Simulation summary

WC predicts that V2CO (R-3m) (+2% biaxial strain in the (0001) plane) has a computed electronic band gap of 0.0 eV.

PET-OMat-S+D3(BJ) (machine-learned potential) gives WMoS4 (P-6m2) (-2% biaxial strain in the (0001) plane) (remark: without LO-TO splitting) a highest Γ-point phonon frequency of 465 1/cm.

LDA (VWN) predicts that 1T-platinum disulfide (constrained to the PtSe₂ lattice) (remark: doubtful: the gap is so narrow that the bands may be crossed or inverted) has a computed smallest direct gap of 0.452 eV.

MACE-MPA-0 (machine-learned potential) gives ReSTe (P-6m2) (remark: doubtful: it includes the strain energy of another functional's geometry) a formation energy of 0.0 eV per atom.